Simulation summary

HSE gives Sc on Al's site next to interstitial N in wurtzite AlN (P63mc) (charge 0, spin 1/2, about Cs symmetry, nucleus: N with 1 N at 1.34 Å, 2 Al at 1.81 to 2.03 Å and 1 Sc at 2.08 Å, part of the defect and with the most spin, mean of 2 alike) a Np↑ − Np↓ in the atom's PAW sphere of 0.276 electrons.
HSE predicts that substitutional carbon on the nitrogen site next to substitutional carbon on the nitrogen site (CN–CN) in disilicon dinitride oxide (Cmc2₁) (charge 0, spin 1, about C1 symmetry, nucleus: O with 2 Si at 1.62 Å, 2.77 Å from the atom with the most spin) has a Np↑ − Np↓ in the atom's PAW sphere of 0.020 electrons.